Computed values

L12 PtNi3, AFM, alternating (111) planes; BLYP+SOC; theoretical band gap: 0.0 eV
tetragonal BaMgCu (space group No. 129); r2SCAN; density of states within about 0.2 eV of the Fermi level: 0.728 states/eV per atom